Simulation summary

Calculations on Li_i at the Ga-terminated core of the 90° Shockley partial in GaP (gallium phosphide) (F-43m) (Burgers vector 1/6⟨112⟩, line along ⟨110⟩, glide plane (111), core structure: glide set, with the double-period reconstruction, one defect per 15.4 Å of line) with r2SCAN yield a distance from Li to its nearest atom (at the core, charge +1) of 2.54 Å, a Löwdin charge of Li (at the core, charge +1) of 0.78 e, a distance of its best site from the core's centre (charge +1) of 1.4 Å and an excess Voronoi volume of its best site in the clean core (charge +1) of 3.3 %.